Simulation summary

Calculations on Cd substituting for Sn in Ruddlesden-Popper Ba2SnO4 (space group I4/mmm) (1 in 5) with PBEsol yield a total magnetization of the cell of 2 μB and a highest spin moment of any atom of 0.288 μB.
With r2SCAN, we obtain for a substitutional Cd impurity at the Ga site (Cd_{Ga}) (6-fold site) in α-Ga₄GeO₈ (1 in 8) a total magnetization of the cell of 1 μB and a highest spin moment of any atom of 0.234 μB.